Calculated properties

We ran transition-state theory on r²SCAN+rVV10 on the reaction Hf(NEtMe)4 → C12H31HfN4* + H* (by C-H scission; Hf(NEtMe)4 = tetrakis(ethylmethylamido)hafnium) at a full inhibitor layer of acetic acid (bound by AcOH → C2H3O2* + ½ H2; 6.7 per nm²), less one molecule per cell, on clean Cu(111) (1.48 nm² periodic slab, gas held at 10 Pa) (remark: not checked against measurements; an unconfirmed saddle; the inhibitors move aside, over an unknown barrier; with estimated vibrations) and found that its Arrhenius activation energy of the surface reaction starting from the adsorbed state at 250 °C is 1.22 eV, its log10 of the frequency factor for reaction of the adsorbed molecule in s⁻¹ at 250 °C is 12.4, its log10 of the rate constant from the adsorbed state in s⁻¹ at 250 °C is 0.7 and its log10 of the reactive uptake coefficient at 250 °C is -13.3. When the reaction C6H4N3* + H2O → benzotriazole + OH* at a full inhibitor layer of benzotriazole (bound by benzotriazole + NH2* → C6H4N3* + NH3; 3.4 per nm²) on a-Si3N4 with 4.3 NH2/nm² and 4.3 NH/nm² (1.16 nm² periodic slab, gas held at 10 Pa) is calculated with transition-state theory on ωB97M-V//r²SCAN+rVV10 (remark: r2SCAN+rVV10 missed its lab check on layers' densities and losses; its edge-sharing tetrahedra may be unusually reactive; one patch of a glass that a learned potential made; the saddle covers only part of the step; the slab has a lower form; the top comes before the co-reactant splits), the Arrhenius activation energy of the surface reaction starting from the adsorbed state at 250 °C is 1.71 eV, the log10 of the rate constant from the adsorbed state in s⁻¹ at 250 °C is -5.3, the log10(k_rev/s⁻¹) at 250 °C is -6.5 and the log10 of the reactive uptake coefficient at 250 °C is -16.3. When the reaction Ge-H* + SiMe3(NMe2) → Ge-SiMe3* + HNMe2 (SiMe3(NMe2) = (dimethylamino)trimethylsilane) on Si0.5Ge0.5(100)-2×1 surface with one hydrogen atom bonded to each end of every dimer (1.22 nm² periodic slab, gas held at 10 Pa) is calculated with transition-state theory on r²SCAN+rVV10 (remark: this method missed its lab check on sticking probabilities; one random arrangement of the alloy), the Arrhenius activation energy of the surface reaction starting from the adsorbed state at 250 °C is 1.05 eV, the log10 of the frequency factor for reaction of the adsorbed molecule in s⁻¹ at 250 °C is 11.0, the log10 of the rate constant from the adsorbed state in s⁻¹ at 250 °C is 0.9, the log10(k_rev/s⁻¹) at 250 °C is 1.8 and the log10 of the reactive uptake coefficient at 250 °C is -12.5. We ran transition-state theory on r²SCAN+rVV10 on the reaction HfI4 → HfI3* + I* on clean Pt(111) (1.07 nm² periodic slab, gas held at 10 Pa) (remark: this method missed its lab check on sticking probabilities; its electronic state is in doubt) and found that its Arrhenius activation energy of the surface reaction starting from the adsorbed state at 250 °C is 0.11 eV, its log10 of the frequency factor for reaction of the adsorbed molecule in s⁻¹ at 250 °C is 12.1, its log10 of the rate constant from the adsorbed state in s⁻¹ at 250 °C is 11.1, its log10(k_rev/s⁻¹) at 250 °C is 8.5 and its log10 of the forward turnover frequency in s⁻¹ at 250 °C, neglecting the reverse reaction is 3.9.